Formula  Symmetry  System  Theory  Remark  Result
Hf impurity at the Σ5 (310)[001] symmetric tilt grain boundary in face-centered cubic Cu  -  ground-state solute position, one solute per 0.81 nm² of boundary  r²SCAN  -  distance from the Hf solute to the nearest Cu atom 2.71 Å; Bader charge on the Hf solute atom 1.71 e; hafnium solute atomic volume from Voronoi analysis 15.1 Å³
Ti(N(CH3)2)3Cp adsorbed on Al-terminated Al3Ti(110)  -  -  r2SCAN+rVV10//rev-vdW-DF2  the same calculation in rev-vdW-DF2 missed its lab check on binding energies  G_ads (harmonic), 10 Pa, 200 °C 0.46 eV; G_ads (harmonic), 10 Pa, 300 °C 0.78 eV; G_ads (harmonic), 10 Pa, 400 °C 1.11 eV
amorphous InGaZnO4  -  Zn atom (neighbours O at 1.92, 2.00 and 2.08 Å; H at 1.69 Å; nearest metal Ga at 2.99 Å; 1.69 Å from the defect) at an O vacancy holding two H (charge 0; as two H on metals; the missing O was bonded to 1 Ga and 2 Zn; nearest metals Zn at 1.5 Å, Zn at 2.7 Å, Zn at 2.8 Å, Zn at 3.5 Å and Ga at 3.5 Å)  LAK ΔSCF on r2SCAN geometries  not checked against measurements; a learned potential made the glass; the structure isn't a minimum in HSE06; includes a lasting rearrangement of the glass  XPS chemical shift ΔEb of the Zn 2p level relative to its mean in the defect-free film 0.11 eV
amorphous In2O3  -  In atom (bonded to 6 O; 2.29 Å from the defect) at an O vacancy (charge +2; the missing O was bonded to 4 In; nearest metals In at 2.1 Å, In at 2.2 Å, In at 2.3 Å, In at 2.7 Å and In at 3.5 Å)  r²SCAN  not checked against measurements; a learned potential made the glass; the structure isn't a minimum in HSE06; includes a lasting rearrangement of the glass; without the cell's charged background, about 0.2 eV higher per unit of positive charge; with the core hole its sign may differ  initial-state contribution to the In 1s binding energy shift from the average over In atoms in the defect-free film 0.26 eV; change in the atom's initial-state In 1s binding energy on introducing the defect 0.20 eV
pristine Ru(0001)  -  reaction HfCl4 → HfCl3* + Cl* at a full inhibitor layer of benzotriazole (bound by benzotriazole → C6H5N3*; 1.9 per nm²), less one molecule per cell,, 1.57 nm² supercell  r2SCAN+rVV10  not checked against measurements  transition-state level, with the zero of energy at the separated reactants -3.03 eV; ΔE‡ (from the adsorbed state) 0.07 eV; increase in TS energy caused by the inhibitor, relative to the uninhibited surface, each at its best site -0.21 eV; reaction energy before product desorption, relative to the separated reactants -3.07 eV
the gas-phase ion-pair formation e⁻ + Mg(EtCp)2 → Mg(EtCp)⁺ + EtCp⁻ + e⁻  -  -  r2SCAN-D4//ωB97X-D3(BJ)  not checked against measurements  thermochemical threshold at 0 K 8.10 eV
the gas-phase reaction [Ir(CO)4]2 → 2 Ir(CO)4  -  -  a collision-limit estimate on PBE0-D3(BJ)  not checked against measurements; the dimer is a loose pair  log10 of the upper-bound first-order rate constant (s⁻¹) in the high-pressure limit at 200 °C -0.2; log10 of the upper-bound first-order rate constant (s⁻¹) in the high-pressure limit at 300 °C 3.3; log10 of the upper-bound first-order rate constant (s⁻¹) in the high-pressure limit at 400 °C 5.8
adsorbed AlF on the (111) surface of molybdenum  -  surface cell area 1.2 nm²  rev-vdW-DF2  not checked against measurements; at best metastable in rev-vdW-DF2  average adsorption energy per adsorbate at a coverage of 12.5 nm⁻² (negative if bound) -2.90 eV
hydroxylated bixbyite Y2O3(111) (3.1 bridging OH per nm²) with adsorbed H2S  -  undissociated, 0.52 molecules/nm²  r2SCAN+rVV10  at best metastable, as a reacted form is lower in r2SCAN+rVV10  sum of the net atomic Bader charges over the adsorbate -0.08 e; vacuum level shift ΔE_vac due to adsorption 0.40 eV
gas-phase dissociative ionization e⁻ + Pt(MeCp)Me2 → PtMe2 + MeCp⁺ + 2 e⁻  -  -  B2GP-PLYP-D3(BJ)//ωB97X-D3(BJ)  not checked against measurements; a ground state's spin is unsure  thermochemical threshold at 0 K 10.28 eV
SiC  P63mc, No. 186  B substituting for C at the Si-core basal-plane 30° Shockley partial, 4H polytype, Burgers vector 1/3⟨1-100⟩, line along ⟨11-20⟩, glide plane (0001), core structure: glide set, with its core atoms paired along the line, one defect per 12.3 Å of line  HSE06 on r2SCAN geometries  the same calculation in r2SCAN missed its lab check in Si  segregation energy to the dislocation for charge state -1, sign chosen so that positive means attraction 0.54 eV; segregation energy to the dislocation for charge state +1, sign chosen so that positive means attraction 2.59 eV
β-Si3N4(0001) (NH2: 6.0 nm⁻², NH: 6.0 nm⁻²)  -  band of the antisymmetric C-H stretch of CH2 bonded to two C (mixed with the antisymmetric C-H stretch of CH2 bonded to C and Si; antisymmetric C-H stretch of CH3 bonded to C; one mode per cell) at the reacting site after the step N-H* + Si(nPr)Cl3 → N-Si(nPr)Cl2* + HCl, cell area 1.5 nm²  r2SCAN+rVV10  the product may have lower forms  mean length of the bonds involved in the stretch 1.095 Å; longitudinal Cartesian force constant between the bonded atoms 29.3 eV/Å²; weight of the assigned motion in the band 54 %
NH2 on Si(111) whose top Si atoms each carry one H  -  undissociated, 0.87 molecules/nm²  HSE06-D3//r2SCAN+rVV10  not checked against measurements; at best metastable, as a reacted form is lower in r2SCAN+rVV10; a bond of the surface opens  ΔE_ads (negative means binding) -1.22 eV
the reaction CH2OH* → HCHO* + H* on Rh(211)  -  -  r2SCAN+rVV10//rev-vdW-DF2  not checked against measurements; the slab's lower magnetic state isn't used  energy change of the surface reaction, each species adsorbed on its own -0.26 eV
gaseous ZnCl(OCH2CF3)  -  name: chloro(2,2,2-trifluoroethoxo)zinc  PBE0-D3(BJ)//ωB97X-D3(BJ)  not checked against measurements  vertical ionization energy 10.42 eV; adiabatic ionisation potential (AIP) 10.10 eV; EA (adiabatic) 1.16 eV; anion vertical detachment energy 2.65 eV
gas-phase electron-impact dissociative ionization SeO2Br2 + e⁻ → Br⁺ + SeO2Br + 2e⁻  -  -  PBE0-D3(BJ)//ωB97X-D3(BJ)  not checked against measurements  thermochemical threshold at 0 K 13.24 eV